Simulation summary

Y₃Na₃TeS₈ [R3̄m] by r2SCAN → electron band mass 0.49 m_e
ZnCd₃O₄ [Cmmm] by r2SCAN → K0 141 GPa
Na2Ti6O13 [C2/m] by r2SCAN shifted to the HSE06 gap → refractive index in the long-wavelength limit 2.10, optical dielectric constant 4.43, RI at 589 nm 2.17, zero-frequency electronic birefringence Δn(0) 0.111, birefringence (λ = 589 nm) 0.121, Vd 23
TlCaPO4 [P21/m] by r2SCAN+rVV10 → 2p-projected electron count per O site in the occupied bands 5.1, occupied O 2p band centre relative to the VBM -2.19 eV
MgAg4Zn2Ga2 [C2/m] by r2SCAN → reflectance at a wavelength of 450 nm 78 %, reflectance at a wavelength of 550 nm 75 %, reflectance at a wavelength of 633 nm 76 %, reflectance at a wavelength of 650 nm 76 %
C₄₀H₂₄S₂ [P1̄] by r2SCAN+rVV10 → average Bader volume per C atom 10.9 Å3, average Bader volume per H atom 6.7 Å3, average Bader volume per S atom 23.5 Å3
SnPd₅Ca₆ [Immm] by r2SCAN → average Bader volume per Ca atom 13.8 Å3, average Bader volume per Pd atom 30.6 Å3, average Bader volume per Sn atom 35.2 Å3
Ta2RuB2 [P4/mnc] by r2SCAN → Ta-site Vzz -9.42 ×10²¹ V/m², ηQ(Ta) 0.51, size of the Ta NMR quadrupolar coupling CQ 722 MHz, Ta NQR frequency ν_NQR (highest line) 151 MHz, Ru-site Vzz -4.72 ×10²¹ V/m², ηQ(Ru) 0.00
ZnCuRhTi [I4̄m2] by r2SCAN → Ti-3d N(EF) per eV per Ti atom 0.57, Rh-4d N(EF) per eV per Rh atom 0.17, Cu-3d N(EF) per eV per Cu atom 0.11, Zn-3d N(EF) per eV per Zn atom 0.007
Ba6Sr2NiRh [Fm-3m] by r2SCAN → 5p-projected electron count per Ba site in the occupied bands 6.0, centroid of the occupied Ba 5p PDOS (EF = 0) -14.10 eV, 3d-projected electron count per Ni site in the occupied bands 9.2, centroid of the occupied Ni 3d PDOS (EF = 0) -1.13 eV, 4d-projected electron count per Rh site in the occupied bands 9.1, centroid of the occupied Rh 4d PDOS (EF = 0) -1.69 eV
Al₂AuPd₂ [P4/mbm] by r2SCAN → ΔEf -0.7 eV per atom
TbCaCsCl₆ [P312] by r2SCAN+rVV10 → conduction-band density-of-states effective mass 7.7 m_e, effective DOS Nc (T = 300 K) 5.4e+20 cm^-3, energy separation to the next conduction band 0.00 eV, valence-band hole effective mass 6.8 m_e, m*_DOS,h 14 m_e, valence band effective density of states Nv at 300 K 1.3e+21 cm^-3